Relaxed structures from a DFT study of an O vacancy near the interface of nitrided SiO2 on 4H-SiC(11-20)

They can include metastable forms and reference structures, such as a clean host or a free molecule. Learned potentials proposed many of the starting structures, and made any amorphous part.

A periodic cell (C136H8N24O119Si214, charge +2), relaxed in HSE06:
501
Lattice="10.6618 10.0772 0 -10.6618 10.0772 0 0.2082 1.0451 27.3764" pbc="T T T"
Si -8.038 10.258 0.624
Si 2.628 10.283 0.643
C -7.947 12.218 0.584
C 2.703 12.238 0.582
Si 0.942 2.894 0.655
Si -0.714 5.405 0.694
Si -4.472 7.83 0.734
Si 6.175 7.829 0.74
C -4.368 9.702 0.726
C 6.284 9.699 0.728
Si 0.931 12.977 0.67
Si -0.721 15.477 0.747
Si 4.582 5.293 0.802
Si 0.924 7.875 0.771
Si -2.663 10.497 0.766
Si 7.992 10.484 0.753
Si -4.407 12.942 0.811
Si 6.237 12.94 0.781
Si 4.58 15.381 0.805
Si 0.93 17.93 0.799
N -4.464 4.614 0.909
N 0.869 4.657 0.861
N 4.612 7.044 0.931
N -6.041 7.052 0.93
N -0.655 7.154 0.912
N -9.664 9.614 0.871
N 1 9.635 0.875
N -2.823 12.244 0.944
N 7.828 12.233 0.914
N -4.458 14.693 0.921
N 0.862 14.737 0.883
N -0.655 17.225 0.93
C 0.029 2.137 2.14
C -1.735 4.676 2.126
C -7.049 9.667 2.143
Si 0.067 0.248 2.186
Si -1.765 2.784 2.178
C 3.573 4.649 2.235
Si -3.505 5.29 2.206
Si 1.811 5.285 2.21
C -3.459 7.178 2.162
C 1.868 7.167 2.211
C 7.199 7.18 2.164
Si -7.018 7.762 2.228
Si -1.685 7.808 2.195
Si 3.636 7.764 2.225
C -1.704 9.71 2.178
C 3.61 9.673 2.154
C 8.953 9.71 2.172
Si -5.294 10.349 2.221
Si 0.067 10.331 2.196
Si 5.364 10.352 2.224
C 0.028 12.218 2.157
Si -7.088 12.83 2.22
Si 3.572 12.838 2.217
Si -1.761 12.865 2.207
C 3.576 14.731 2.241
C -1.737 14.754 2.165
Si -3.506 15.37 2.222
Si 1.814 15.362 2.228
C 1.874 17.24 2.238
Si -1.689 17.887 2.203
C -5.326 12.231 2.266
C 5.333 12.233 2.252
Si 0.911 2.76 3.727
Si -0.845 5.288 3.728
Si -4.363 7.803 3.742
Si 6.293 7.806 3.743
C -9.728 9.693 3.748
C -4.377 9.695 3.741
C 6.282 9.698 3.743
Si -7.948 10.302 3.721
Si 2.714 10.304 3.73
Si 8.062 10.334 3.745
C -7.977 12.2 3.738
C 2.687 12.203 3.74
Si 0.913 12.837 3.74
C -4.38 4.666 3.766
C 0.93 4.652 3.751
Si 4.489 5.281 3.772
C -6.143 7.181 3.778
C -0.832 7.189 3.756
C 4.513 7.182 3.777
Si 0.954 7.801 3.755
C 0.935 9.694 3.755
Si -2.597 10.331 3.752
C -2.606 12.232 3.771
C 8.056 12.235 3.753
Si -4.396 12.85 3.778
Si 6.265 12.851 3.767
C -4.384 14.744 3.774
C 0.93 14.729 3.766
Si -0.844 15.368 3.75
Si 4.493 15.359 3.775
C -0.833 17.268 3.764
Si 0.954 17.878 3.766
Si 0.057 0.245 5.284
C 0.045 2.137 5.276
Si -1.726 2.766 5.289
C 3.601 4.643 5.296
C -1.724 4.654 5.275
Si -3.497 5.286 5.293
Si 1.825 5.277 5.285
C -3.483 7.179 5.28
C 1.842 7.174 5.286
C 7.175 7.181 5.282
Si -7.04 7.8 5.297
Si -1.71 7.802 5.29
Si 3.619 7.801 5.298
C -7.047 9.688 5.268
C -1.716 9.69 5.288
C 3.613 9.69 5.277
C 8.943 9.694 5.283
Si -5.268 10.319 5.28
Si 0.059 10.319 5.295
Si 5.391 10.321 5.284
C -5.285 12.213 5.299
C 0.047 12.213 5.288
C 5.379 12.215 5.294
Si -7.065 12.831 5.279
Si -1.725 12.841 5.302
Si 3.598 12.832 5.283
C -1.726 14.731 5.288
C 3.604 14.721 5.3
Si -3.499 15.364 5.298
Si 1.829 15.354 5.294
C 1.845 17.25 5.292
Si -1.714 17.883 5.293
Si 0.941 2.759 6.81
C -4.385 4.649 6.83
C 0.943 4.646 6.821
Si -0.828 5.281 6.812
Si 4.498 5.277 6.825
C -6.15 7.172 6.83
C -0.819 7.174 6.822
C 4.508 7.173 6.832
Si -4.375 7.798 6.813
Si 0.955 7.797 6.82
Si 6.282 7.8 6.815
C -9.711 9.685 6.819
C -4.379 9.686 6.815
C 0.952 9.685 6.834
C 6.278 9.688 6.821
Si -7.937 10.317 6.81
Si -2.603 10.319 6.823
Si 2.725 10.317 6.823
Si 8.053 10.322 6.817
C -7.946 12.21 6.822
C -2.613 12.212 6.836
C 2.718 12.21 6.827
C 8.047 12.215 6.827
Si -4.39 12.838 6.826
Si 0.943 12.833 6.822
Si 6.271 12.838 6.825
C -4.387 14.727 6.83
C 0.944 14.722 6.828
Si -0.828 15.358 6.819
Si 4.502 15.353 6.827
C -0.82 17.252 6.822
Si 0.955 17.874 6.818
C 0.055 2.13 8.347
Si 1.837 5.277 8.349
C -3.48 7.17 8.344
C 7.179 7.173 8.345
C -7.042 9.684 8.35
Si -5.266 10.316 8.345
C 1.851 17.244 8.345
Si -1.709 17.872 8.347
Si 0.063 20.392 8.35
Si -1.721 2.757 8.357
C -1.717 4.644 8.353
C 3.611 4.645 8.359
Si -3.49 5.278 8.356
C 1.848 7.171 8.351
Si -7.037 7.794 8.358
Si -1.705 7.794 8.351
Si 3.622 7.796 8.363
C -1.708 9.682 8.36
C 3.617 9.685 8.366
C 8.949 9.685 8.352
Si 0.067 10.313 8.374
Si 5.391 10.318 8.355
C -5.277 12.209 8.356
C 0.057 12.205 8.362
C 5.385 12.211 8.36
Si -7.051 12.834 8.356
Si -1.719 12.831 8.366
Si 3.61 12.832 8.364
C -1.718 14.72 8.354
C 3.614 14.72 8.363
Si 1.839 15.35 8.354
Si -3.491 15.356 8.354
Si 0.943 2.753 9.876
C -4.379 4.644 9.896
C 0.948 4.64 9.885
Si -0.828 5.271 9.886
Si 4.508 5.276 9.885
C -6.135 7.169 9.895
C -0.808 7.165 9.883
C 4.522 7.171 9.9
Si -4.361 7.793 9.874
Si 0.969 7.79 9.885
Si 6.296 7.795 9.876
C -9.7 9.675 9.889
C -4.368 9.681 9.874
C 0.962 9.678 9.926
C 6.287 9.683 9.889
Si -7.926 10.31 9.885
Si -2.592 10.311 9.893
Si 2.737 10.309 9.912
Si 8.06 10.315 9.883
C -7.943 12.205 9.902
C -2.611 12.204 9.906
C 2.723 12.204 9.913
C 8.049 12.207 9.9
Si -4.386 12.833 9.882
Si 0.943 12.821 9.897
Si 6.274 12.834 9.888
C -4.382 14.721 9.889
C 0.948 14.711 9.889
Si -0.827 15.343 9.882
Si 4.511 15.35 9.888
C -0.808 17.24 9.875
Si 0.969 17.861 9.869
C 0.052 2.123 11.407
Si -1.731 2.742 11.437
C -1.726 4.634 11.434
C 3.628 4.647 11.423
Si -3.5 5.277 11.428
Si 1.848 5.266 11.407
C -3.467 7.173 11.406
C 1.869 7.169 11.409
C 7.194 7.172 11.403
Si -7.012 7.784 11.43
Si -1.679 7.792 11.413
Si 3.649 7.789 11.442
C -7.03 9.682 11.43
C -1.702 9.682 11.437
C 8.956 9.682 11.419
Si -5.246 10.313 11.396
Si 5.413 10.314 11.426
C -5.272 12.213 11.415
C 0.056 12.194 11.436
C 5.395 12.214 11.429
Si -7.056 12.834 11.433
Si -1.73 12.81 11.448
Si 3.607 12.83 11.447
C -1.728 14.705 11.422
C 3.634 14.721 11.428
Si 1.851 15.329 11.41
Si -3.5 15.351 11.416
C 1.871 17.236 11.39
Si -1.684 17.866 11.398
Si 0.068 20.38 11.41
C 3.632 9.684 11.463
Si 0.078 10.298 11.476
Si -0.802 5.281 12.933
C -0.748 7.165 12.944
C -4.351 9.681 12.941
Si -0.801 15.342 12.914
C -0.75 17.231 12.925
Si 1.017 17.84 12.928
Si 0.91 2.73 12.951
C 0.947 4.623 12.952
Si 4.491 5.272 12.978
C -6.09 7.154 13.004
C 4.577 7.155 13.008
Si -4.323 7.785 12.956
Si 1.025 7.781 12.966
Si 6.342 7.78 12.958
C 6.323 9.677 12.976
Si -7.935 10.323 12.953
Si -2.572 10.287 12.995
Si 2.749 10.323 13.015
Si 8.086 10.288 12.975
C -7.988 12.205 13.012
C -2.636 12.189 13.025
C 2.692 12.205 13.029
C 8.036 12.191 13.02
Si -4.405 12.83 12.965
Si 0.91 12.781 12.995
Si 6.266 12.829 12.977
C -4.389 14.721 12.993
C 0.946 14.686 12.957
C 6.279 14.722 13.017
Si 4.493 15.347 12.985
C 0.976 19.736 12.989
C 0.985 9.668 13.089
N 2.051 7.093 14.233
N 2.021 17.166 14.215
N -0.073 2.008 14.261
N 3.5 4.597 14.3
N -3.316 7.131 14.254
N -1.635 9.572 14.337
N 9.05 9.564 14.318
Si -5.307 10.432 14.347
N -0.075 12.072 14.306
N -5.439 12.196 14.252
N 5.273 12.188 14.285
N 3.504 14.679 14.305
N -3.31 17.198 14.255
Si -3.399 5.379 14.446
Si 1.898 5.36 14.386
Si -1.705 7.81 14.412
C -7.007 9.661 14.44
Si 5.432 10.426 14.439
Si -7.022 12.925 14.439
Si 3.671 12.92 14.447
Si -3.405 15.438 14.419
Si 1.891 15.425 14.388
Si -1.696 17.866 14.39
Si -0.056 20.427 14.36
Si -1.657 2.769 14.495
C -1.645 4.663 14.521
Si -7.064 7.793 14.452
Si 3.628 7.809 14.472
C 3.71 9.676 14.505
Si -1.657 12.828 14.503
C -1.655 14.731 14.487
Si -0.048 10.324 14.556
H -7.497 10.032 15.345
H 3.178 10.018 15.401
O -4.369 10.054 15.596
O 0.931 5.141 15.705
O -1.002 7.104 15.725
O 6.486 10.06 15.66
O 0.913 15.221 15.709
O -1.004 17.174 15.724
O -4.145 4.958 15.821
H 8.466 12.341 15.777
H -2.233 12.359 15.783
O -4.183 14.977 15.764
Si -0.691 15.551 15.84
Si -0.667 5.499 15.884
O -6.51 7.291 15.907
O 4.26 7.332 15.899
O 0.606 20.045 15.885
O 3.151 12.538 15.959
O -7.569 12.552 15.984
O 0.44 9.921 16.091
O 4.149 4.642 17.07
O 4.213 14.657 17.114
Si -4.306 9.942 17.171
Si 6.629 9.894 17.239
Si -4.923 15.06 17.167
Si 5.778 15.058 17.23
Si -9.609 10.378 17.304
O -1.231 15.047 17.296
O -1.11 5.06 17.383
Si -6.061 7.519 17.43
Si 4.704 7.56 17.426
Si 3.41 13.289 17.377
Si -7.34 13.384 17.381
O -2.915 9.298 17.6
O -5.552 9.034 17.66
O 5.364 9.014 17.693
Si 0.521 9.996 17.718
O -4.892 6.481 17.829
O 5.848 6.468 17.765
O -4.329 11.405 17.798
O 7.99 9.163 17.921
O 6.683 11.353 17.885
O 0.386 1.446 18.122
O 1.882 3.551 18.064
O -8.539 9.56 18.075
O 0.376 11.547 18.139
O 2.006 13.599 18.085
O -4.274 13.998 18.187
O 6.477 13.979 18.207
O 1.94 9.45 18.282
O 3.445 7.357 18.408
O 4.352 12.408 18.376
O 3.328 17.405 18.445
O -6.488 12.56 18.491
O -0.602 9.182 18.571
Si 5.94 12.535 18.681
Si -4.875 12.594 18.699
Si -0.886 15.089 18.853
Si -0.821 5.042 18.964
Si -2.152 9.294 19.016
Si 0.976 12.758 18.995
Si 0.928 2.725 19.056
O 0.204 16.289 19.054
O 0.436 5.998 19.325
Si 2.747 8.495 19.315
Si -7.939 8.562 19.262
O -0.402 3.528 19.41
O -0.272 13.718 19.404
Si 8.084 8.945 19.517
O -2.778 8.047 19.823
O -2.176 15.526 19.795
O -2.068 5.517 19.878
O -2.435 10.609 19.931
O 7.01 7.811 19.978
O 3.967 9.267 20.041
O -6.806 9.275 20.105
O 6.331 12.347 20.225
O -4.4 12.412 20.214
O 1.42 18.287 20.18
O 8.161 10.323 20.295
O -8.909 12.239 20.301
O 1.801 12.27 20.279
O -1.331 17.964 20.3
Si 0.248 17.216 20.354
O 1.799 7.865 20.467
Si -2.682 16.78 20.648
Si 0.661 6.764 20.74
Si -2.236 6.874 20.774
Si -3.495 11.287 20.952
Si 7.103 11.273 21.143
O -0.757 7.392 21.213
O -4.563 10.149 21.424
Si 4.46 9.702 21.509
Si -6.137 9.784 21.498
O 6.004 10.199 21.631
O 0.243 16.35 21.684
O -6.952 11.131 21.805
Si -8.345 11.922 21.785
Si 2.296 11.916 21.758
O 1.017 5.698 21.907
O 3.56 10.958 21.869
O -3.2 6.626 22.032
O -2.658 12.049 22.11
O 8.005 12.069 22.205
O -3.082 16.55 22.153
O 4.252 8.46 22.509
O -9.507 11.045 22.493
O 1.036 11.207 22.483
O -6.392 8.601 22.555
O -8.032 13.248 22.648
O 2.808 13.206 22.586
O -1.083 14.244 22.594
O -1.001 4.13 22.696
O -3.739 14.245 23.032
O 6.979 14.325 22.98
Si -0.021 15.409 23.014
Si -2.362 3.316 23.112
Si -2.383 13.34 23.053
Si 0.167 5.177 23.192
Si -3.831 5.832 23.31
Si -3.878 15.805 23.424
O -5.366 6.344 23.559
O 5.268 6.287 23.591
O 1.352 14.914 23.666
Si -5.74 7.911 23.868
Si 4.885 7.869 23.866
O -0.488 6.399 23.984
Si 2.293 13.66 24.049
O 6.343 8.517 24.058
O -4.294 8.573 24.067
Si -9.67 10.859 24.1
Si 0.965 11.038 24.09
O -0.59 16.401 24.104
Si 2.303 3.411 24.223
O 1.204 4.572 24.258
O 10.098 10.738 24.438
O 1.986 9.883 24.531
O -0.536 10.724 24.513
O -8.783 9.607 24.55
O -2.057 12.867 24.561
O 8.557 12.883 24.626
O -2.973 6.021 24.673
O 1.416 12.469 24.715
O -9.049 12.16 24.825
O -3.059 16.032 24.791
O 7.525 10.53 24.985
O -3.122 10.552 25.033
Si -1.568 6.698 25.131
O -6.683 8.25 25.141
O -1.799 8.291 25.052
O 3.94 8.285 25.116
O -7.071 13.827 25.113
O 3.472 13.979 25.091
O -1.852 18.326 25.078
Si -3.253 8.962 25.216
Si 7.367 8.951 25.208
Si -1.786 11.424 25.235
Si 8.857 11.411 25.215
Si -1.661 16.733 25.235
Si -7.836 9.193 25.797
Si 2.832 9.29 25.771
O -1.124 6.158 26.585
O -3.777 8.425 26.634
O 6.838 8.432 26.627
O -7.29 10.51 26.628
Si -6.624 14.08 26.649
Si 3.991 14.124 26.624
O 1.833 8.471 26.742
O 3.41 10.555 26.655
O -1.192 16.209 26.673
H 0.415 3.63 26.792
O -1.519 11.43 26.812
O 9.126 11.366 26.793
O 5.542 13.589 26.825
H 0.399 13.732 26.804
O 1.87 18.461 26.813
O 4.112 5.63 26.863
O -5.072 13.565 26.853
O 4.086 15.743 26.872
H -4.696 11.098 27.213
H 5.95 11.094 27.217

A periodic cell (C136H8N24O119Si214, charge +1, net moment 1 μB), relaxed in HSE06:
501
Lattice="10.6618 10.0772 0 -10.6618 10.0772 0 0.2082 1.0451 27.3764" pbc="T T T"
Si -8.031 10.247 0.619
Si 2.629 10.244 0.617
C -7.941 12.207 0.582
C 2.719 12.206 0.584
Si 0.948 2.882 0.659
Si -0.71 5.388 0.699
Si -4.468 7.813 0.729
Si 6.196 7.814 0.729
C -4.361 9.686 0.719
C 6.299 9.688 0.72
Si -2.652 10.478 0.747
Si 8.009 10.478 0.749
Si 0.946 12.957 0.659
Si -0.714 15.464 0.695
Si 4.589 5.281 0.8
Si 0.937 7.84 0.795
Si -4.4 12.927 0.804
Si 6.26 12.928 0.803
Si 4.588 15.359 0.801
Si 0.936 17.919 0.789
N -4.453 4.601 0.917
N 0.873 4.642 0.871
N -6.037 7.033 0.928
N 4.628 7.032 0.926
N -0.648 7.134 0.921
N -9.657 9.603 0.87
N 1.004 9.601 0.873
N -2.816 12.225 0.931
N 7.845 12.225 0.93
N -4.452 14.678 0.917
N 0.87 14.718 0.867
N -0.649 17.211 0.916
C 0.037 2.126 2.147
C -1.729 4.665 2.135
C -7.044 9.656 2.14
C 3.617 9.655 2.14
C 0.037 12.202 2.149
C -1.73 14.743 2.134
Si 0.074 0.237 2.186
Si -1.754 2.775 2.19
C 3.58 4.638 2.235
Si -3.499 5.281 2.213
Si 1.817 5.271 2.219
C -3.455 7.168 2.163
C 1.878 7.15 2.237
C 7.207 7.168 2.164
Si -7.015 7.749 2.223
Si 3.648 7.749 2.223
Si -1.681 7.796 2.196
C -1.7 9.698 2.17
C 8.962 9.698 2.17
Si -5.288 10.337 2.215
Si 0.073 10.313 2.188
Si 5.373 10.338 2.216
Si -7.082 12.819 2.217
Si 3.578 12.818 2.218
Si -1.754 12.852 2.192
C 3.578 14.715 2.236
Si 1.815 15.347 2.216
Si -3.499 15.358 2.212
C 1.876 17.228 2.232
Si -1.68 17.873 2.194
C -5.319 12.22 2.262
C 5.342 12.22 2.262
Si 0.916 2.75 3.732
Si -0.841 5.281 3.734
Si -4.363 7.795 3.74
Si 6.299 7.796 3.741
C -4.376 9.688 3.739
C 6.286 9.688 3.739
Si -7.944 10.293 3.719
Si -2.594 10.324 3.744
Si 2.717 10.293 3.72
Si 8.067 10.324 3.743
C -7.972 12.192 3.738
C 2.69 12.191 3.739
Si 0.916 12.826 3.733
Si -0.841 15.358 3.733
C 0.933 4.642 3.759
C -4.379 4.658 3.77
Si 4.494 5.272 3.772
C -6.143 7.172 3.777
C -0.83 7.181 3.761
C 4.52 7.172 3.777
Si 0.958 7.791 3.766
C -9.724 9.684 3.75
C 0.938 9.684 3.752
C -2.601 12.226 3.762
C 8.061 12.226 3.761
Si -4.392 12.842 3.773
Si 6.269 12.842 3.773
C -4.378 14.735 3.77
C 0.932 14.719 3.757
Si 4.493 15.349 3.772
C -0.83 17.258 3.759
Si 0.958 17.868 3.762
Si 0.059 0.238 5.288
C 0.047 2.131 5.282
Si -1.724 2.76 5.295
C -1.723 4.649 5.279
C 3.603 4.638 5.297
Si -3.497 5.282 5.296
Si 1.827 5.272 5.291
C -3.484 7.175 5.281
C 1.844 7.168 5.296
C 7.178 7.176 5.281
Si -7.041 7.795 5.296
Si -1.711 7.798 5.292
Si 3.621 7.795 5.297
C -7.048 9.684 5.27
C -1.717 9.687 5.284
C 3.614 9.684 5.271
C 8.945 9.687 5.283
Si -5.268 10.314 5.277
Si 0.059 10.315 5.29
Si 5.393 10.315 5.278
C -5.283 12.209 5.295
C 0.048 12.208 5.283
C 5.379 12.209 5.296
Si -7.063 12.826 5.28
Si -1.724 12.837 5.296
Si 3.598 12.825 5.281
C -1.723 14.726 5.278
C 3.603 14.715 5.297
Si 1.827 15.348 5.289
Si -3.497 15.359 5.295
C 1.844 17.245 5.292
Si -1.711 17.876 5.29
Si 0.94 2.756 6.817
C -4.388 4.648 6.83
C 0.942 4.644 6.826
Si -0.83 5.279 6.817
Si 4.498 5.276 6.827
C -6.155 7.171 6.831
C -0.822 7.173 6.824
C 4.507 7.171 6.832
Si -4.38 7.798 6.813
Si 0.953 7.795 6.824
Si 6.282 7.798 6.814
C -9.714 9.684 6.828
C -4.383 9.686 6.815
C 0.948 9.684 6.831
C 6.278 9.686 6.816
Si -7.94 10.315 6.814
Si -2.607 10.319 6.82
Si 2.722 10.315 6.816
Si 8.054 10.319 6.818
C -7.947 12.208 6.823
C -2.615 12.213 6.832
C 2.715 12.208 6.824
C 8.046 12.213 6.831
Si -4.392 12.837 6.824
Si 0.94 12.832 6.819
Si 6.27 12.837 6.825
C -4.387 14.726 6.829
C 0.942 14.721 6.825
Si -0.83 15.356 6.816
Si 4.498 15.352 6.827
C -0.823 17.25 6.822
Si 0.952 17.872 6.82
C -3.486 7.174 8.345
C 7.175 7.174 8.345
Si -5.273 10.319 8.345
Si 5.387 10.32 8.347
C 1.844 17.248 8.35
Si -1.713 17.873 8.35
C 0.051 2.132 8.356
Si -1.724 2.758 8.363
C -1.722 4.646 8.356
C 3.608 4.647 8.361
Si -3.495 5.281 8.357
Si 1.833 5.277 8.356
C 1.844 7.172 8.354
Si -7.044 7.797 8.36
Si -1.711 7.796 8.353
Si 3.618 7.798 8.363
C -7.049 9.687 8.355
C -1.715 9.685 8.357
C 3.612 9.687 8.359
C 8.946 9.686 8.355
Si 0.06 10.316 8.37
C -5.282 12.213 8.354
C 0.052 12.208 8.358
C 5.38 12.213 8.355
Si -7.056 12.835 8.36
Si -1.724 12.834 8.364
Si 3.605 12.835 8.362
C -1.722 14.722 8.355
C 3.608 14.723 8.361
Si -3.495 15.358 8.356
Si 1.832 15.353 8.355
Si 0.059 20.393 8.364
Si 0.935 2.754 9.891
C 0.941 4.642 9.891
C -4.386 4.651 9.893
Si -0.835 5.275 9.891
Si 4.502 5.281 9.889
C -6.145 7.177 9.898
C -0.816 7.17 9.884
C 4.516 7.177 9.901
Si -4.37 7.8 9.875
Si 0.961 7.794 9.886
Si 6.29 7.8 9.876
C -9.711 9.683 9.913
C -4.379 9.688 9.874
C 0.951 9.683 9.92
C 6.281 9.688 9.877
Si -7.935 10.316 9.897
Si -2.602 10.318 9.892
Si 2.726 10.315 9.902
Si 8.056 10.319 9.887
C -7.949 12.211 9.906
C -2.618 12.211 9.905
C 2.713 12.21 9.908
C 8.043 12.212 9.904
Si -4.393 12.839 9.882
Si 0.934 12.829 9.895
Si 6.267 12.84 9.883
C -4.387 14.728 9.891
C 0.94 14.718 9.89
Si -0.835 15.35 9.889
Si 4.502 15.357 9.888
C -0.817 17.246 9.88
Si 0.96 17.869 9.879
C 0.043 2.129 11.427
Si -1.74 2.748 11.447
C -1.735 4.641 11.437
C 3.622 4.657 11.425
Si -3.507 5.287 11.426
Si 1.838 5.269 11.416
C -3.476 7.182 11.404
C 1.858 7.174 11.408
C 7.184 7.181 11.404
Si -7.025 7.797 11.435
Si -1.689 7.8 11.414
Si 3.637 7.798 11.441
C -7.046 9.694 11.442
C -1.715 9.691 11.433
C 3.617 9.695 11.449
C 8.944 9.691 11.428
Si -5.258 10.323 11.4
Si 5.4 10.324 11.404
C -5.279 12.224 11.412
C 0.044 12.204 11.431
C 5.383 12.225 11.415
Si -7.065 12.842 11.441
Si 3.594 12.842 11.445
C -1.736 14.716 11.434
C 3.622 14.733 11.425
Si 1.837 15.342 11.415
Si -3.508 15.361 11.423
C 1.857 17.25 11.399
Si -1.693 17.875 11.407
Si 0.062 10.307 11.468
Si -1.739 12.821 11.45
Si 0.057 20.387 11.451
Si -0.813 5.287 12.941
C -0.761 7.172 12.944
C -4.361 9.693 12.94
C 6.299 9.692 12.945
Si -0.815 15.358 12.938
C -0.765 17.245 12.936
Si 1.003 17.86 12.947
Si 0.896 2.726 12.983
C 0.934 4.626 12.962
Si 4.484 5.288 12.981
C -6.1 7.172 13.002
C 4.563 7.172 13.009
Si -4.334 7.798 12.955
Si 1.009 7.79 12.962
Si 6.327 7.794 12.957
Si -7.949 10.339 12.979
Si -2.584 10.299 12.995
Si 2.715 10.339 12.992
Si 8.07 10.3 12.984
C -7.995 12.221 13.021
C -2.64 12.204 13.027
C 2.669 12.222 13.025
C 8.021 12.204 13.025
Si -4.409 12.846 12.961
Si 0.892 12.796 12.993
Si 6.252 12.851 12.963
C -4.393 14.736 12.999
C 0.932 14.701 12.961
C 6.269 14.74 13.006
Si 4.483 15.367 12.98
C 0.96 9.678 13.072
C 0.957 19.752 13.053
N 2.033 7.107 14.229
N -5.437 12.216 14.237
N 5.229 12.222 14.244
N 2.017 17.184 14.216
N -0.088 2.004 14.297
N 3.495 4.622 14.296
N -3.327 7.142 14.251
N -1.645 9.58 14.332
N 9.013 9.575 14.325
N -0.086 12.082 14.306
N 3.492 14.704 14.294
N -3.33 17.213 14.257
Si -3.415 5.39 14.446
Si 1.889 5.373 14.389
Si -1.717 7.819 14.412
Si -5.312 10.455 14.35
Si 5.359 10.464 14.359
Si -7.015 12.949 14.442
Si 3.644 12.953 14.447
Si 1.884 15.449 14.386
Si -3.42 15.455 14.442
Si -1.718 17.884 14.402
Si -1.67 2.773 14.51
C -1.66 4.672 14.531
Si -7.071 7.822 14.454
Si 3.605 7.829 14.471
C -7.011 9.687 14.456
C 3.664 9.695 14.472
Si -1.666 12.843 14.516
C -1.662 14.749 14.529
Si -0.08 20.417 14.486
Si -0.06 10.333 14.55
H -7.516 10.051 15.359
H 3.148 10.05 15.373
O -4.339 10.103 15.581
O 6.375 10.145 15.581
O 0.923 5.16 15.707
O -1.015 7.114 15.726
O 0.92 15.244 15.707
O -1.012 17.199 15.727
O -4.194 4.972 15.8
H -2.242 12.355 15.787
H 8.431 12.351 15.785
O -4.217 15.007 15.778
Si -0.675 5.51 15.894
O -6.506 7.333 15.899
O 4.214 7.376 15.913
Si -0.677 15.585 15.887
O -7.515 12.589 15.974
O 3.148 12.601 15.976
O 0.437 9.915 16.075
O 0.423 20 16.058
O 4.133 4.676 17.116
Si 6.488 10.039 17.148
O 4.161 14.752 17.114
Si -4.298 10.007 17.16
Si -4.939 15.109 17.197
Si 5.734 15.142 17.213
O -1.104 5.077 17.396
Si -6.059 7.604 17.419
Si 4.693 7.607 17.432
Si -7.338 13.385 17.387
Si 3.353 13.385 17.391
O -1.112 15.162 17.39
O -5.57 9.127 17.627
O -2.931 9.323 17.606
O 7.942 9.417 17.575
Si 0.515 20.12 17.64
O 5.309 9.085 17.674
Si 0.526 9.978 17.705
O 5.854 6.533 17.758
O -4.869 6.573 17.778
O -4.28 11.478 17.77
O 6.507 11.484 17.814
O 1.866 3.503 18.04
O 0.424 11.523 18.13
O 1.938 13.643 18.094
O 0.297 1.416 18.217
O -4.27 14.058 18.212
O 6.42 14.088 18.221
O 1.937 9.41 18.258
O 3.367 17.433 18.436
O 1.653 19.338 18.407
O 3.478 7.375 18.464
O 4.265 12.548 18.45
O -6.463 12.578 18.493
O -0.608 9.179 18.553
Si -4.854 12.639 18.699
Si 5.86 12.656 18.695
Si 0.919 2.685 19.05
Si -0.793 5.055 18.976
Si -2.154 9.305 19.014
Si 0.964 12.74 19.017
Si -0.787 15.097 18.964
Si 8.479 9.353 19.078
O 0.449 6.037 19.325
Si 2.748 8.517 19.338
O 0.425 16.124 19.324
O -0.367 3.559 19.436
Si -7.983 8.431 19.404
O -0.332 13.619 19.413
O -2.77 8.052 19.82
O -2.711 18.103 19.774
O -2.045 5.528 19.889
O -2.417 10.616 19.938
O -2.044 15.57 19.884
O 8.285 10.631 20.011
O -6.835 9.34 20.057
O 3.926 9.353 20.059
O -4.38 12.426 20.209
O 6.319 12.45 20.216
O -8.878 12.255 20.299
O 1.804 12.258 20.303
O 1.808 7.892 20.497
O 1.815 17.87 20.6
Si 0.669 6.786 20.75
Si -2.222 6.887 20.776
Si 0.652 16.781 20.79
Si -2.219 16.913 20.777
Si -3.493 11.292 20.948
Si 7.179 11.345 21.011
O -0.749 7.412 21.225
O -0.757 17.459 21.236
O -4.566 10.145 21.383
O 6.132 10.184 21.439
Si -6.145 9.789 21.457
Si 4.542 9.809 21.474
O -6.936 11.135 21.832
O 3.742 11.147 21.848
Si -8.326 11.93 21.775
Si 2.339 11.928 21.777
O 1.029 5.715 21.912
O 0.983 15.688 21.921
O -3.185 6.636 22.035
O -3.215 16.703 22.01
O -2.681 12.035 22.135
O 8.037 12.08 22.155
O -6.368 8.595 22.516
O 4.308 8.614 22.528
O 1.178 11.048 22.49
O -9.496 11.061 22.486
O -8.018 13.258 22.643
O -0.98 4.132 22.689
O 2.637 13.253 22.658
O -1.034 14.161 22.674
O -3.701 14.312 22.939
O 6.999 14.326 22.962
Si -2.343 3.313 23.084
Si -2.401 13.342 23.059
Si 0.183 5.178 23.19
Si 0.133 15.175 23.208
Si -3.821 5.829 23.301
Si -3.845 15.888 23.291
O -5.36 6.335 23.544
O 5.288 6.336 23.537
Si -5.733 7.907 23.834
Si 4.926 7.909 23.841
O -0.479 6.39 23.993
O -0.505 16.419 23.984
O 6.38 8.546 24.067
O -4.282 8.554 24.058
Si 1.003 10.842 24.086
Si -9.655 10.864 24.086
Si 2.317 3.411 24.214
Si 2.306 13.459 24.229
O 1.218 4.573 24.26
O 1.156 14.575 24.285
O 10.117 10.748 24.441
O -0.553 10.765 24.432
O -8.776 9.608 24.543
O 1.859 9.572 24.551
O -2.152 12.864 24.587
O 8.562 12.878 24.601
O -2.97 6.014 24.672
O -2.988 16.076 24.657
O 1.662 12.113 24.839
O -9.03 12.16 24.822
O -3.125 10.526 25.04
O 7.553 10.528 25.022
O -1.789 18.337 25.044
Si -1.564 6.684 25.135
O -6.675 8.249 25.114
O 3.983 8.244 25.121
O -1.788 8.279 25.065
O -7.059 13.823 25.11
O 3.584 13.835 25.116
Si -1.581 16.74 25.128
Si -3.25 8.94 25.213
Si 7.422 8.941 25.21
Si -1.798 11.42 25.212
Si 8.879 11.421 25.215
Si -7.826 9.188 25.78
Si 2.826 9.177 25.784
O -1.123 6.141 26.592
O -3.776 8.4 26.632
O 6.904 8.409 26.634
O -7.28 10.499 26.625
O 3.375 10.491 26.624
Si -6.618 14.07 26.644
Si 4.039 14.073 26.647
O -1.137 16.213 26.59
H 0.417 3.62 26.798
O 1.887 8.365 26.818
O -1.506 11.405 26.791
O 9.156 11.396 26.796
H 0.414 13.69 26.8
O 1.885 18.454 26.805
O 4.115 5.618 26.866
O -5.069 13.55 26.852
O 5.589 13.552 26.851
O 4.112 15.698 26.869
H -4.691 11.08 27.206
H 5.969 11.081 27.207
